| Crystal | Symmetry | Case | Theory | Remark | Energy of formation [eV] |
|---|---|---|---|---|---|
| niobium | - | neutral interstitial B (B_i), 32-atom simulation cell, with respect to the elemental phases | rev-vdW-DF2 | doubtful: it includes the strain energy of another functional's geometry | 0.0 |
| BaCaNb2O6 | Amm2 | neutral O vacancy (6-fold site), 30-atom cell, from the pure elements | DFT (PBE) | - | 6.2 |
| trigonal InScN2 | P3m1 | neutral missing N atom (v_N) (next to 1 In and 3 Sc), biaxially strained by -1% in the (0001) plane, supercell of 36 atoms, pure-element chemical potentials | DFT (PBEsol) | - | 3.2 |
| orthorhombic NbW2MoSe8 | Pmm2 | neutral interstitial O (O_i), 24-atom simulation cell, with respect to the elemental phases | PBE+D3(BJ) | - | -0.3 |
| TaNbN2 | Pmm2 | neutral Ta-on-Nb antisite, 32-atom cell, from the pure elements | DFT (PBE) | - | 0.1 |
| SnGeBi4Se4Te4 | - | neutral Se vacancy (site 1 of 4) in a sheet, 28-atom cell, from the pure elements | DFT (PBEsol) | - | 1.7 |
| monoclinic GeSi3O8 | P2/m | neutral O interstitial (O_i), 48-atom simulation cell, with respect to the elemental phases | SevenNet-l3i5 (machine-learned potential) | - | 4.1 |
| tetragonal InGa2P3 | I-4m2 | neutral missing In atom (v_In), 30-atom simulation cell, with respect to the elemental phases | DFT (PBEsol) | - | 3.6 |
| monoclinic BaSrCd4P4 | C2/m | neutral Ba interstitial (Ba_i), 30-atom simulation cell, with respect to the elemental phases | r²SCAN+D4 | doubtful: it includes the strain energy of another functional's geometry | 1.3 |
| antifluorite magnesium germanide | - | neutral Ge interstitial (Ge_i), in the magnesium-rich limit, using a cell of 24 atoms | DFT (PBEsol) | doubtful | 2.2 |
| trigonal GaAlAs2 | P3m1 | neutral missing As atom (v_As) (site 1 of 6), 48-atom simulation cell, with respect to the elemental phases | DFT (PBE) | doubtful: it includes the strain energy of another functional's geometry | 3.4 |
| rhombohedral HgZnTe2 | R3m | neutral missing Te atom (v_Te) (next to 3 Hg and 1 Zn), +2.4% biaxial strain in the (0001) plane (cubic {111}), 28-atom supercell, referenced to the pure elements | DFT (PBEsol) | doubtful | 1.9 |
| trigonal CdHgZn2S4 | P3m1 | neutral missing Zn atom (v_Zn) (site 2 of 2), 32-atom simulation cell, with respect to the elemental phases | PET-OMat-S (machine-learned potential) | - | 3.7 |
| TiMoSe2Te2 | P3m1 | neutral Se-on-Te antisite (next to 3 Mo), 24-atom cell, from the pure elements | r²SCAN+D3(BJ) | - | -0.6 |
| orthorhombic HfSnO4 | Cmmm | neutral Sn antisite on the Hf site (Sn_Hf), 24-atom simulation cell, with respect to the elemental phases | MACE-MPA-0 (machine-learned potential) | - | 5.7 |
| SnGeC2 | - | neutral Ge vacancy in a sheet, 32-atom cell, from the pure elements | PBE+D3(BJ) | doubtful: it includes the strain energy of another functional's geometry | 7.0 |
| rhombohedral CdZnSn2O6 | R3 | neutral missing O atom (v_O) (4-fold site), 40-atom simulation cell, with respect to the elemental phases | r2SCAN meta-GGA | - | 3.9 |
| Sn3SSe2 | P-3m1 | neutral Sn vacancy (next to 6 Se), 24-atom cell, from the pure elements | DFT-LDA | doubtful | 1.0 |
| tetragonal YNi2Ge2 | I4/mmm | neutral missing Y atom (v_Y), 25-atom simulation cell, with respect to the elemental phases | DFT-LDA | doubtful: it includes the strain energy of another functional's geometry | 4.8 |
| Al2AsSb | R3m | neutral Sb-on-Al antisite (next to 1 As and 3 Sb), 28-atom cell, from the pure elements | MACE-MPA-0 (machine-learned potential) | - | 1.4 |
| triclinic In2Ga2Se3Te | P1 | neutral In antisite on the Ga site (In_Ga) (next to 1 Ga and 3 Se), biaxial ε∥ = +1%, (100) plane in the ordered lattice's basis, cell size 32 atoms, μi at pure-element values | DFT-LDA | doubtful: it includes the strain energy of another functional's geometry | -0.1 |
| triclinic InGa2Al3N6 | P1 | neutral missing Ga atom (v_Ga) (site 1 of 2), 24-atom simulation cell, with respect to the elemental phases | DFT (PBEsol) | doubtful: the cell isn't fully relaxed | 7.4 |
| monoclinic PdNiSi2 | P2_1/m | neutral Pd interstitial (Pd_i), 32-atom simulation cell, with respect to the elemental phases | DFT (PBE) | - | 0.3 |
| molybdenum disulfide | - | neutral S antisite on the Mo site (S_Mo) in a sheet, biaxially strained in plane by -2.4%, supercell of 36 atoms, sulfur-rich | RPBE | doubtful: it includes the strain energy of another functional's geometry | 4.4 |
| 4H-germanium | - | neutral interstitial Cu (Cu_i), 32-atom simulation cell, with respect to the elemental phases | DFT (PBEsol) | - | 1.5 |
| tetragonal MgZn2As2P4 | P-42m | neutral missing Zn atom (v_Zn), 36-atom simulation cell, with respect to the elemental phases | SevenNet-l3i5 (machine-learned potential) | - | -1.7 |
| tetragonal V2FePd | P4/mmm | neutral missing Fe atom (Va_Fe), 32-atom simulation cell, with respect to the elemental phases | DFT (PBE) | - | 2.1 |
| GaNbO4 | Pmc21 | neutral Ga vacancy, 24-atom cell, from the pure elements | DFT (PBEsol) | - | 5.5 |
| chalcopyrite ZnGeP2 | I-42d | neutral Ge-on-Zn antisite, 32-atom cell, from the pure elements | PET-OMat-S (machine-learned potential) | - | 1.6 |
| triclinic CsKTl2O2 | P-1 | neutral missing K atom (v_K), 36-atom simulation cell, with respect to the elemental phases | r2SCAN meta-GGA | - | 2.5 |
| trigonal Co2NiSi6 | P-3m1 | neutral missing Si atom (v_Si) (next to 1 Co and 3 Ni), 36-atom simulation cell, with respect to the elemental phases | DFT-LDA | - | 2.3 |
| defect chalcopyrite cadmium indium telluride | I-4 | neutral In antisite on the Cd site (In_Cd), 35-atom simulation cell, with respect to the elemental phases | PBE+D3(BJ) | doubtful | 0.6 |